Calculated properties

DFT-LDA gives Ba2CoNaN (space group #123) a density of states within about 0.2 eV of the Fermi level of 0.479 states/eV per atom.
vdW-DF-C09 gives V3MoCo3Al (space group P-6m2) a density of states within about 0.2 eV of the Fermi level of 1.094 states/eV per atom.
r2SCAN-L predicts that NiRuF6 (space group #149) has a density of states within about 0.2 eV of the Fermi level of 0.615 states/eV per atom, a spin polarisation near the Fermi level of -100 % and a largest spin moment on one atom of 1.727 μB.
AM05 gives Ti3NiS6 (space group #148) a density of states within about 0.2 eV of the Fermi level of 0.355 states/eV per atom.
DFT (PBEsol) gives NbAg2 (space group #191) (+1.12% shear strain between [0001] and [1-100]) a density of states within about 0.2 eV of the Fermi level of 0.315 states/eV per atom, a mean Fermi velocity of 5.043 10⁵ m/s, an energy relative to the unstrained cell of 0.268 meV/atom and a shear stress of 0.462 GPa.
rMS-RPBEl predicts that ZrPt2In5 (space group #139) (on the lattice of ZrNi2In5) has a density of states within about 0.2 eV of the Fermi level of 0.235 states/eV per atom.
DFT (PBEsol) gives LiMoPO (space group #51) (+2.4% biaxial strain in the (100) plane, other dimensions held) a density of states within about 0.2 eV of the Fermi level of 0.639 states/eV per atom, an energy relative to the unstrained cell of 8.343 meV/atom and a mean in-plane stress, positive in tension of 3.951 GPa.
r2SCAN+D4 gives In2AlAs3 (space group #139) a density of states within about 0.2 eV of the Fermi level of 0.468 states/eV per atom.